{"compound": "wurtzite gallium mononitride", "space_group": "P63mc", "system": "complex formed by B replacing Ga and a Ga-site vacancy, charge -1, spin 1, about C1 symmetry, nucleus: B with 4 N at 1.60 to 1.66 Å, part of the defect, 1.6 Å from the atom with the most spin", "method": "r2SCAN on HSE06 geometries", "quadrupole coupling eQVzz/h of ¹¹B [MHz]": -0.27, "net spin on the atom (in its Voronoi cell) [electrons]": -0.015}
{"compound": "P42/nmc tetragonal ZrO2, Al on 6.25% of cation sites, compensating O vacancies on 1.56% of O sites", "system": "cell and ions relaxed to zero stress, single Zr30Al2O63 SQS cell", "method": "HSE06", "remark": "the same calculation in r2SCAN+rVV10 missed its lab check", "mean static permittivity (at fixed strain)": 45.4, "lowest principal static permittivity (at fixed strain)": 19.2, "middle principal static permittivity (at fixed strain)": 43.7, "highest principal static permittivity (at fixed strain)": 73.4}
{"compound": "[Ga(NH3)6]3+ in water", "system": "octahedral, S = 0", "method": "B3LYP-D4/C-PCM with no outer waters", "N-H bond length of the most positive H [Å]": 1.025, "zero-point energy [kJ/mol]": 614.7, "harmonic wavenumber of the symmetric stretch of the bonds to Ga [cm-1]": 437, "coordination number of Ga": 6}
{"compound": "monoclinic Hf0.5Zr0.5O2 (P21/c) alloyed with Ce at 6.25% of the metal sites", "system": "in-plane lattice fixed to the polar phase's (001) plane at +1% biaxial strain, most stable orientation of this phase, one Hf15Zr15Ce2O64 special quasirandom structure", "method": "r2SCAN+rVV10", "mean Born effective charge of Ce [e]": 5.49, "mean Born effective charge of Hf [e]": 5.21, "mean Born effective charge of Zr [e]": 5.27, "mean Born effective charge of O [e]": -2.63}
{"compound": "methylated amorphous SiO2 with 2.8 Si-CH3/nm² and 1.4 OH/nm² (model of SiOCH)", "system": "reaction [C2H3O2]* + RuCp2 → C5H5* + [C2H3O2]Ru(C5H5) (RuCp2 = bis(cyclopentadienyl)ruthenium) at a full inhibitor layer of acetic acid (bound by AcOH + OH* → C2H3O2* + H2O; 0.7 per nm²), 1.45 nm² periodic slab, gas held at 10 Pa", "method": "transition-state theory on rev-vdW-DF2//r2SCAN+rVV10", "remark": "not checked against measurements; a higher saddle may lie on the way; from a constrained structure, not a true saddle; one patch of a glass that a learned potential made; the slab may have a lower form; with estimated vibrations", "log10 of the rate constant of the reaction from the adsorbed state in s⁻¹ (250 °C)": -20.9}
{"compound": "gas-phase reaction CrO2Et2 → CrO2Et + Et", "method": "r2SCAN-D4//PBE0-D3(BJ)", "bond dissociation enthalpy at 298 K [kJ/mol]": 192.1}
{"compound": "dissociation of adsorbed SiHCl3 into adsorbed SiCl3 and H on Ru(0001)", "method": "RPBE//rev-vdW-DF2", "remark": "it probably has a faster way to split; the saddle is mainly another motion than the bond's breaking; the reactant is unbound in this method, so this means little; the top lies below the separated reactants or products", "activation barrier from the adsorbed reactant [eV]": -0.25}
{"compound": "BiRe2O6 (bismuth rhenium oxide)", "space_group": "C2/c", "system": "crystal structure from r²SCAN, cell edges b, c, a in order of increasing length", "method": "r2SCAN + spin-orbit coupling + Boltzmann transport with a constant mean free path", "remark": "the same calculation in r2SCAN missed its lab check; so anisotropic that a polycrystal's value can lie far from the mean", "ordinary weak-field Hall coefficient at 295 K (negative if electron-like) (averaged over directions) [×10⁻¹⁰ m³/C]": -3.73}
{"compound": "gas-phase dissociation Si2Me6 → SiMe2(SiMe3) + CH3", "method": "r2SCAN-D4//ωB97X-D3(BJ)", "remark": "not checked against measurements", "bond dissociation energy at 0 K [eV]": 3.42}
{"compound": "isolated neutral Ar–Hf diatomic system", "system": "in the lowest electronic state located", "method": "scalar-relativistic r2SCAN", "highest occupied orbital energy (0.7 Å apart) [eV]": -4.00, "highest occupied orbital energy (0.8 Å apart) [eV]": -4.14, "highest occupied orbital energy (0.9 Å apart) [eV]": -4.26, "highest occupied orbital energy (1 Å apart) [eV]": -3.88, "highest occupied orbital energy (1.1 Å apart) [eV]": -4.06, "highest occupied orbital energy (1.2 Å apart) [eV]": -3.76}
{"compound": "gaseous OsF3", "system": "name: osmium trifluoride", "method": "PBE0-D3(BJ)//ωB97X-D3(BJ)", "remark": "not checked against measurements", "vertical ionization energy [eV]": 10.31, "adiabatic ionization energy [eV]": 9.66, "vertical electron affinity [eV]": 2.16, "adiabatic electron affinity [eV]": 2.53}
{"compound": "aqueous reaction with reactants HF and GeH(OH)(SiH3)2 and products GeHF(OH)(SiH3) and SiH4", "system": "purely implicit solvation in pure water, undissociated molecules at 1 M", "method": "PBE0-D3(BJ)/SMD//B3LYP-D4", "remark": "checked against only a few measurements; the continuum hydrates HF too weakly", "Gibbs energy of reaction at 25 °C [kJ/mol]": -48.3}
{"compound": "MoCl5 adsorbed on Si(100)-(2×1), with one Cl on each dimer atom", "system": "coverage 0.85 per nm², intact", "method": "RPBE-D3//r2SCAN+rVV10", "remark": "not checked against measurements", "adsorption energy (negative if bound) [eV]": -0.38}
{"compound": "gas-phase reaction CdMe2 + NH3 → CdMe(NH2) + CH4", "method": "transition-state theory on ωB97M(2)//PBE0-D3(BJ)", "remark": "not checked against measurements; a structure keeps a stray imaginary mode; the barrier from the reactants' complex may be much higher", "log10 of the rate per molecule in s⁻¹ under 100 Pa of the co-reactant (200 °C)": -10.2, "log10 of the rate per molecule in s⁻¹ under 100 Pa of the co-reactant (300 °C)": -7.7, "log10 of the rate per molecule in s⁻¹ under 100 Pa of the co-reactant (400 °C)": -6.0}
{"compound": "H-terminated Si0.5Ge0.5(100)-(2×1) (one H per dimer atom)", "system": "C atom (bonded to H, C and N; one of 2 alike) of intact adsorbed 1,3-dimethylimidazol-2-ylidene, coverage 0.82 × 10¹⁴ cm⁻²", "method": "HSE06 ΔSCF on r2SCAN+rVV10 geometries", "remark": "not checked against measurements; one random arrangement of the alloy; at best metastable, as a reacted form is lower; a bond of the surface opens; less sure, as electrons probably drifted into a level that the hole pulls down", "core-level C 1s binding-energy shift (relative to C bonded to H, C and N in gaseous IMe) [eV]": 0.80}
{"compound": "gas-phase dissociative ionization e⁻ + ZrCp2Me2 → ZrCpMe2⁺ + Cp + 2 e⁻", "method": "B2GP-PLYP-D3(BJ)//ωB97X-D3(BJ)", "remark": "not checked against measurements", "thermochemical threshold energy at 0 K [eV]": 10.44}